First-principles data

- Ag2CdSiSe3Te in Cm: MACE-MPA-0 (machine-learned potential) formation energy per atom -0.3 eV/atom
- IrCoCu₂Al₆ in #156: SCAN (remark: doubtful: it includes the strain energy of another functional's geometry) formation energy per atom -0.6 eV/atom
- PdTe₂Br₆ in #2: SCAN+rVV10 formation energy per atom -0.6 eV/atom
- Sc₃Ag₃VSe₈ in #166: PET-OMat-S (machine-learned potential) formation energy per atom -0.9 eV/atom
- Ga₄GeSb₂Te in #42, Fmm2 order: PBEsol formation energy per atom -0.1 eV/atom
- Nb₂TaMoSe₈ in #25: r²SCAN+D3(BJ) formation energy per atom -0.9 eV/atom
- ZnGa₃AsTe₄ in #1: PET-OMAD-S (machine-learned potential) formation energy per atom -0.3 eV/atom
- SrHg2Ga2 in P4/nmm: r2SCAN formation energy per atom -0.4 eV/atom
- Mg4Ti4FeRu3Ni4 in P-43m: r2SCAN formation energy per atom -0.3 eV/atom
- Hf₄CoNi₃Ge₄ in #121: PET-OMat-S (machine-learned potential) formation energy per atom -0.7 eV/atom
- Y₃TiO in #221: PBEsol formation energy per atom -1.1 eV/atom
- Sr₃NiSb₂O₉ in #164: optB88-vdW (remark: doubtful: it includes the strain energy of another functional's geometry) formation energy per atom -2.2 eV/atom
- ZnGeSb in #164: PET-MAD-S 1.6 (machine-learned potential) formation energy per atom 0.0 eV/atom
- ZrCuSi in #194: HSE06 formation energy per atom -0.7 eV/atom
- YCo₂Ge₂ in #139: r2SCAN formation energy per atom -0.6 eV/atom
- Pt₆Te₅S in #155: HSE06 formation energy per atom -0.2 eV/atom
- Mg₃Zn₂S₂Te₃ in #44: PBEsol formation energy per atom -0.8 eV/atom
- CdCoSe₂ in #115: LDA (remark: not the ground state; doubtful: it includes the strain energy of another functional's geometry) formation energy per atom 0.2 eV/atom
- TiNiZn₄Cd₂ in #123: MACE-MPA-0 (machine-learned potential) (remark: doubtful: it relaxed to a cell whose proportions differ from the given one's by over 8%) formation energy per atom 0.0 eV/atom
- HfNb4Se7Te3 in P3m1: OFR2 (remark: doubtful: it includes the strain energy of another functional's geometry) formation energy per atom -0.9 eV/atom
- BaSrAu₃Pb₄As in #25: r2SCAN formation energy per atom -0.5 eV/atom
- BaSrNb4O12 in P2/m: SevenNet-l3i5 (machine-learned potential) formation energy per atom -2.8 eV/atom
- Ta₂VMo₅ in #139: MS-PBEl formation energy per atom -0.1 eV/atom
- Nb₄Ni₃Rh₅ in #6: SevenNet-0 (machine-learned potential) formation energy per atom -0.3 eV/atom
- Ge₃Si₄C₅ in #156: r2SCAN formation energy per atom 0.7 eV/atom
- PdSe₅SF₂ in #1: rev-vdW-DF2 formation energy per atom -0.5 eV/atom
- Co₃As in #223: MS-PBEl formation energy per atom 0.0 eV/atom
- Y₂NiZn₃ in #25: r²SCAN-L (remark: doubtful: it includes the strain energy of another functional's geometry) formation energy per atom -0.4 eV/atom
- Ga₄SnSe₈ in #160: r²SCAN-L (remark: doubtful: it includes the strain energy of another functional's geometry) formation energy per atom -0.5 eV/atom
- wurtzite-stannite Cu2ZnGeS4 in Pmn21: SCAN (remark: doubtful: it includes the strain energy of another functional's geometry) formation energy per atom -0.6 eV/atom
- Cu2HgGeSTe3 in Cm: r2SCAN (remark: doubtful: it includes the strain energy of another functional's geometry) formation energy per atom -0.2 eV/atom
- La₂Rh₃Cd in #166: HSE06 formation energy per atom -0.7 eV/atom